Ge (Fd-3m), ordered alloy with C on 1 of 16 Ge sites, neutral Ge15C cell of symmetry F-43m, in tension along [111], other stresses relaxed; r²SCAN; dilatation at 1% applied strain in tension 0.6 %; dilatation at 2.5% applied strain in tension 1.7 %; dilatation at 5% applied strain in tension 3.6 %; dilatation at 7.5% applied strain in tension 5.4 %; dilatation at 10% applied strain in tension 7.4 %; dilatation at 12.5% applied strain in tension 9.3 %
a single Ta adatom on W(100); transition-state theory on PBEsol with r²SCAN+rVV10's prefactor (remark: the same calculation in r2SCAN+rVV10 missed its lab check on barriers); adatom hop rate per path along the easy diffusion direction at 25 °C 2.1e-18 s⁻¹; adatom hop rate per path along the easy diffusion direction at 100 °C 2.4e-12 s⁻¹; adatom hop rate per path along the easy diffusion direction at 250 °C 1.9e-05 s⁻¹; adatom hop rate per path along the easy diffusion direction at 400 °C 0.13 s⁻¹
α-Al₂O₃ (R-3c, rhombohedral), beryllium atom occupying an aluminum lattice site, spin magnetic moments of 2 and 1 μB in charge states +1 and 0, respectively; r²SCAN (remark: from an extrapolated curve; such values missed their lab check); E(q = +1, Req of q = 0) − E(q = +1, Req of q = +1) 0.71 eV; S (q = +1, from the q = 0 geometry) 10
layered hexagonal (held flat) AlN with In on 12.5% of the cation sites and La on 12.5% of the cation sites, stress-free, one quasi-random Al36In6La6N48 cell; r²SCAN+rVV10; mean Bader charge on Al atoms 2.50 e; mean Bader charge on La atoms 1.80 e; mean Bader charge on In atoms 1.59 e; mean Bader charge on N atoms -2.29 e
a Si vacancy near the interface of SiO2 on Si(001) (model 3), 3.4 Å into the Si from interface 1, at a site bonded to 4 Si; r²SCAN (remark: one site in one model; a nearby site is lower; a lower state of another sort isn't counted; includes a wider rearrangement of the stack; the same calculation in HSE06 missed its lab check); ε(0/-1) − E_VBM, Si 0.60 eV
single hafnium adatom at a close-packed step of Al(100); GGA-PBEsol (remark: the same calculation in r2SCAN+rVV10 missed its lab check on barriers; the adatom is metastable, as it's lower once it enters or rearranges the surface; it may sink or react before it hops); Ed for hopping along the lower side of the step edge 0.239 eV; downhill hopping barrier across the step, from the upper edge 1.703 eV; energy barrier for an adatom at the upper step edge to descend by exchange with a step-edge atom 0.054 eV
a-In–Ga–Zn–O with cation ratio In:Ga:Zn = 5:1:6, O atom (of a hydroxyl; neighbours Ga at 1.96 Å (which has 5 O), In at 2.18 Å (6 O), Zn at 2.33 Å (5 O); H at 0.974 Å; 0.97 Å from the defect) at interstitial H (charge -1; as a hydroxyl; nearest metals Zn at 2.4 Å, Zn at 2.4 Å, Zn at 2.4 Å, Ga at 2.6 Å and In at 2.7 Å); LAK on r²SCAN geometries (remark: such values missed their lab check; a learned potential made the glass; it may ionize in a larger cell; metals trap two of the electrons, and in HSE06 such forms are almost never as stable as charge +1; includes a lasting rearrangement of the glass); C_Q(¹⁷O) -6.61 MHz; asymmetry ηQ of the quadrupole coupling tensor 0.56
reaction cod* → cyclo[CH2CH2CHCHCH2CHCHCH]* + H* on Al/Cu-terminated θ-CuAl2(101), cod: 1,5-cyclooctadiene; RPBE//rev-vdW-DF2 (remark: the reactant is unbound in this method, so this means little); barrier height from the adsorbed reactant to the transition state 1.18 eV